Computed values

one H atom captured by and sitting in an O vacancy of amorphous SnO₂, charge +1, with H bonded to Sn at 1.73 Å, Sn at 2.20 Å, and 2.36 Å from the nearest O by r2SCAN (remark: a learned potential made the glass; this method's wavenumbers just missed their lab check) → highest-frequency H vibrational mode (harmonic) 1772 cm⁻¹, net atomic charge of H from Bader analysis -0.43 e
H interstitial in amorphous In-Sn-Zn-O (In:Sn:Zn = 4:1:1), charge -1, with H bonded to In at 1.78 Å, In at 1.80 Å, and 2.27 Å from the nearest O by r2SCAN (remark: a learned potential made the glass; this method's wavenumbers just missed their lab check) → highest-frequency H vibrational mode (harmonic) 1891 cm⁻¹, net atomic charge of H from Bader analysis -0.40 e
O vacancy capturing one H in amorphous In-Ge-O (In:Ge = 5:1), charge +1, with H bonded to In at 1.71 Å, and 2.56 Å from the nearest O by r2SCAN (remark: a learned potential made the glass; this method's wavenumbers just missed their lab check) → highest-frequency H vibrational mode (harmonic) 1837 cm⁻¹, net atomic charge of H from Bader analysis -0.34 e
O vacancy capturing one H in amorphous In-Hf-O (In:Hf = 5:1), charge -1, with H bonded to In at 1.97 Å, Hf at 1.99 Å, and 2.47 Å from the nearest O by r2SCAN (remark: a learned potential made the glass; this method's wavenumbers just missed their lab check) → highest-frequency H vibrational mode (harmonic) 1512 cm⁻¹, net atomic charge of H from Bader analysis -0.59 e
interstitial H in amorphous In-Hf-Zn oxide (In:Hf:Zn = 3:1:2), charge -1, with H bonded to Zn at 1.66 Å, In at 2.03 Å, In at 2.04 Å, and 2.39 Å from the nearest O by r2SCAN (remark: a learned potential made the glass; this method's wavenumbers just missed their lab check) → highest-frequency H vibrational mode (harmonic) 1427 cm⁻¹, net atomic charge of H from Bader analysis -0.44 e
an O vacancy holding one H in amorphous Ga-Sn oxide (Ga:Sn = 1:1), charge +1, with H bonded to Ga at 1.61 Å, Ga at 1.82 Å, and 2.48 Å from the nearest O by r2SCAN (remark: a learned potential made the glass; this method's wavenumbers just missed their lab check) → highest-frequency H vibrational mode (harmonic) 1866 cm⁻¹, net atomic charge of H from Bader analysis -0.46 e
O vacancy capturing one H in amorphous In-Sn-O (In:Sn = 5:1), charge +1, with H bonded to In at 2.01 Å, In at 2.04 Å, and 2.79 Å from the nearest O by r2SCAN (remark: a learned potential made the glass; this method's wavenumbers just missed their lab check) → highest-frequency H vibrational mode (harmonic) 1164 cm⁻¹, net atomic charge of H from Bader analysis -0.50 e
O vacancy capturing one H in amorphous Sn-Zn-O (Sn:Zn = 1:2), charge -1, with H bonded to Zn at 1.63 Å, Zn at 1.64 Å, and 2.23 Å from the nearest O by r2SCAN (remark: a learned potential made the glass; this method's wavenumbers just missed their lab check) → highest-frequency H vibrational mode (harmonic) 1674 cm⁻¹, net atomic charge of H from Bader analysis -0.41 e
an O vacancy holding one H in amorphous In-Si oxide (In:Si = 14:1), charge -1, with H bonded to In at 1.87 Å, In at 2.00 Å, and 2.63 Å from the nearest O by r2SCAN (remark: a learned potential made the glass; this method's wavenumbers just missed their lab check) → highest-frequency H vibrational mode (harmonic) 1278 cm⁻¹, net atomic charge of H from Bader analysis -0.49 e
hydrogen-occupied oxygen vacancy (one H) in a-In-Sn-Zn-O, metal atomic ratio In:Sn:Zn = 1:1:1, charge +1, with H bonded to In at 1.88 Å, In at 1.91 Å, and 2.55 Å from the nearest O by r2SCAN (remark: a learned potential made the glass; this method's wavenumbers just missed their lab check) → highest-frequency H vibrational mode (harmonic) 1469 cm⁻¹, net atomic charge of H from Bader analysis -0.44 e
interstitial H in amorphous In2O3 (in cells of 150 atoms), charge -1, with H bonded to In at 1.92 Å, In at 1.98 Å, In at 2.34 Å, and 2.43 Å from the nearest O by r2SCAN (remark: a learned potential made the glass; this method's wavenumbers just missed their lab check) → highest-frequency H vibrational mode (harmonic) 1386 cm⁻¹, net atomic charge of H from Bader analysis -0.49 e
H_i defect in amorphous In-W oxide, cation ratio In:W = 5:1, charge -1, with H bonded to In at 1.92 Å, In at 1.92 Å, and 2.45 Å from the nearest O by r2SCAN (remark: a learned potential made the glass; this method's wavenumbers just missed their lab check) → highest-frequency H vibrational mode (harmonic) 1210 cm⁻¹, net atomic charge of H from Bader analysis -0.41 e